Mg$_5$SeS$_4$ in I4/mmm, no. 139, neutral Se vacancy (V$_\text{Se}$), Se-rich
functional: DFT-r2SCAN
E$_{form}$: 4.19 eV